Computed values

## ordered CdS₀.₈Te₀.₂ (1 0 0) surface in I4̄m2, 8.5 Å film
r²SCAN results
surface energy: 0.4 J/m2

## Ag₂HgSiS₃Se in Cm, Fe_{Si} defect, 1 in 4
r²SCAN results
lattice constant a: 8.051 Å
lattice constant b: 7.916 Å
lattice constant c: 7.066 Å
mean distance from the doped site to its 4 nearest neighbours: 2.273 Å
change in volume per atom: 0.404 %

## Sn3GeSi12 in Cm, In substituting for Sn (next to 3 Si and 1 Sn), 1 in 9
r²SCAN results
substitution energy: 0.2 eV

## ScCoNiGe2 in I-4m2, (100) surface, 3.8 Å film
HSEsol results
remark: doubtful
work function: 4.3 eV

## scheelite-type cesium pertechnetate
r²SCAN results
theoretical band gap: 4.0 eV

## WPt₈ (0 0 1) surface in I4/mmm, 5.8 Å film
r²SCAN results
surface energy: 2.3 J/m2

## ordered Na₀.₅Li₀.₅BeAs (112̄0) surface in P3̄m1, 3.8 Å film
TPSS results
ionization energy: 4.1 eV

## CuMgP₂O₇ in C2/c
MACE-MPA-0 (machine-learned potential) results
volume: 11 Å³/atom

## Ta₄AuSiC₂ (112̄0) surface in P6̄m2, 4.8 Å film
PBEsol results
density of states within about 0.2 eV of the Fermi level: 0.499 states/eV per atom

## La2GaAl2Ge in P-6m2
PBEsol results
bulk modulus: 74 GPa

## InAlB2P4 in Pmm2
r²SCAN results
lattice constant a: 3.535 Å
lattice constant b: 7.080 Å
lattice constant c: 5.383 Å

## NiIn₂Te₄ in I4̄, V_{In}⁰ defect (site 2 of 2), 35-atom cell
r²SCAN results
mean outward shift of the defect site's first shell of neighbours: -0.732 Å
largest shift of a host atom: 0.907 Å